Computed values

crystal	symmetry	case	theory	surface energy [J/m²]
Cu2HgSiSe3S	Cm	(010) surface, ending in Cu over Se	DFT-r2SCAN	0.5